Calculated properties

We ran DFT (r2SCAN) on the (11-20) surface of InGa3P3As (space group R3m) (4.0 Å film) and found that its surface energy per unit area is 0.56 J m-2. We ran hybrid DFT (HSE06) on Rh substituting for Si in B20 CoSi (space group P213) (1 in 16) (remark: doubtful: it includes the strain energy of another functional's geometry) and found that its substitution energy is 2.57 eV.